DFT results

crystal, space group, case, method, remark, ballistic conductance relative to the clean film along the same crystal direction
TaP, "I41md, no. 109", "self-supporting film (orientation (001), thickness 1.14 nm), non-symmetric slab, 8 layers of atoms, tantalum-terminated upper face decorated with ordered oxygen adatoms (9 nm⁻²), at 300 K, current parallel to the more resistive <100> axis in the film plane", PBEsol + non-self-consistent spin-orbit coupling on rescaled r2SCAN geometries, not checked against measurements; for the clean film: functionals differ widely on its moments, 0.453